{"compound": "WSc", "space_group": "No. 129", "system": "(101) surface plane, 11.8 Å film", "method": "PBEsol", "E_surf [J/m2]": 2.21}
{"compound": "Hf2Si", "space_group": "P-62m", "system": "(10-10) surface, 18.8 Å film", "method": "vdW-DF2", "remark": "doubtful: it includes the strain energy of another functional's geometry", "E_surf [J/m2]": 1.90}
{"compound": "Y2SSeH2", "space_group": "No. 164", "system": "(11-20) surface plane, 5.6 Å film", "method": "r2SCAN", "E_surf [J/m2]": 1.17}
{"compound": "RuSrSb2", "space_group": "No. 129", "system": "(100) surface plane, 10.9 Å film", "method": "r2SCAN", "E_surf [J/m2]": 1.00}
{"compound": "Co2RhFe", "space_group": "No. 119", "system": "(100) surface plane, 3.6 Å film", "method": "HSE06", "remark": "doubtful: it includes the strain energy of another functional's geometry", "E_surf [J/m2]": 1.89}
{"compound": "Ga5PSb4", "space_group": "Imm2", "system": "(100) surface, 8.5 Å film", "method": "PET-OMat-S+D3(BJ) (machine-learned potential)", "E_surf [J/m2]": 0.68}
{"compound": "CaPd2PAs", "space_group": "I4mm", "system": "(100) surface, 4.2 Å film", "method": "HSE06", "remark": "doubtful: it includes the strain energy of another functional's geometry", "E_surf [J/m2]": 0.84}
{"compound": "ZrAl2PbO6", "space_group": "No. 164", "system": "(11-20) surface plane, 5.2 Å film", "method": "WC", "remark": "doubtful: it includes the strain energy of another functional's geometry", "E_surf [J/m2]": 0.85}